Calculated properties

Calculations on CuCd2Zn3O6 (R3) with r²SCAN yield a near-Fermi-level density of states (DOS, window half-width ≈ 0.4 eV) of 0.232 states/eV per atom, an electron spin polarization in an energy window around E$_F$ of -96.15 % and a max. atomic spin moment m$_s$ of 0.627 μB.
With GGA-PBEsol, we obtain for ScPbO2Cl (I4mm) a volume of 17 Å³ per atom.
Calculations on Cd$_3$Zn$_2$Se$_2$Te$_3$ (R3m, rhombohedral) with Stillinger-Weber (force field) (remark: without LO-TO splitting) yield an ω$_{max}$(Γ) of 293 cm⁻¹.
Calculations on RbLiHgSe$_2$ (I-4m2, tetragonal) with r²SCAN yield a volume of 27 Å³ per atom.
With PET-OMat-S+D3(BJ) (machine-learned potential), we obtain for GaAl$_4$N$_5$ (Imm2, orthorhombic) a modulus of rigidity (Hill average) of 121.9 GPa, an E$_{Hill}$ of 302.6 GPa, a Poisson's ratio (Voigt–Reuss–Hill average) of 0.241, a Vickers hardness (empirical model) of 18.41 GPa, an aggregate compressional wave velocity V$_P$ of 9.616 km s⁻¹ and a polycrystalline transverse sound velocity of 5.617 km s⁻¹.
Calculations on InGa$_2$BSb$_4$ (R3m, rhombohedral) with GGA-PBEsol yield a lowest q = 0 optical phonon frequency ν$_{opt}$ (minus sign if imaginary) of 30.07 cm⁻¹.
With vdW-DF2, we obtain for Ba$_2$SrSb$_2$ (P-3m1, trigonal) a computed direct gap E$_g$,dir of 0.532 eV.
Calculations on Ta$_2$Co (I4/mcm, tetragonal) with rVV10 yield a near-Fermi-level density of states (DOS, window half-width ≈ 0.4 eV) of 0.970 states/eV per atom.